Computed values

Calculations on a F–vacancy defect pair (F_{O}–v_{Ga}) in β-Ga2O3 in C2/m, #12 (charge 0, spin 1, on the Ga site with 4 O at a mean 1.84 Å and the O site with 3 Ga at a mean 1.91 Å, about C1 symmetry, nucleus: Ga with 4 O at 1.83 to 1.87 Å, 3.53 Å from the atom with the most spin) with PBEsol on HSE06 geometries yield a ⁶⁹Ga quadrupolar coupling constant CQ of -20.8 MHz and an integrated spin magnetization in the atom's Voronoi volume of -0.003 electrons.
Calculations on B on Ga's site next to interstitial N in wurtzite GaN in P63mc (charge 0, spin 1/2, about Cs symmetry, nucleus: Ga with 4 N at 1.92 to 1.94 Å, 2.97 Å from the atom with the most spin) with DD-PBE0 on HSE06 geometries yield a ⁶⁹Ga quadrupolar coupling constant CQ of 11.8 MHz and an integrated spin magnetization in the atom's Voronoi volume of 0.001 electrons.